Simulation summary

* TaTi5In2 (#139): HISS average DOS within approximately ±0.4 eV of the Fermi level 0.654 states/eV per atom, enthalpy of mixing ΔH_mix from the P4/mmm end members Ti3In and Ta3In -30.39 meV atom⁻¹
* L12 Pt3Ag (Pm-3m), Sc substituting for Ag, 1 in 8: OFR2 average DOS within approximately ±0.4 eV of the Fermi level 0.831 states/eV per atom
* Sb3AsTe3 (C2/m), neutral Te-on-Sb antisite (site 3 of 3), 42-atom cell: r2SCAN+D3(BJ)+SOC average DOS within approximately ±0.4 eV of the Fermi level 0.226 states/eV per atom
* YRhAu2 (#123), neutral V_Au defect, simulation box of 32 atoms: DFT (PBEsol) average DOS within approximately ±0.4 eV of the Fermi level 0.167 states/eV per atom